Calculated properties

At the LAK on r2SCAN geometries level, MgZnO2 (Pmc21) with Mo on 12.5% of the Mg sites (2.6×10²¹ cm⁻³) (ordered alloy, periodic array of neutral dopants, at the undoped r2SCAN lattice, site symmetry 1, no spin-orbit coupling) (remark: not checked against measurements; the host is distorted throughout the cell; another form is close in energy, and other methods may prefer it) shows a calculated energy centroid of the third-lowest spin-majority defect band in the gap relative to the valence-band edge of 2.26 eV, a calculated bottom of the third-lowest majority-spin impurity band in the gap (above the valence band edge) of 2.12 eV, a calculated top of the third-lowest majority-spin impurity band in the gap (above the valence band edge) of 2.33 eV, an occupation of the third-lowest majority-spin in-gap impurity band of 100 %, a share on Mo of the third-lowest majority-spin impurity band in the gap of 54 % and a share on Mo's neighbors of the third-lowest majority-spin impurity band in the gap of 18 %.